Within HSEsol, Rh1 Si1 (P21/c) is found to have a calculated band gap of 0.0 eV.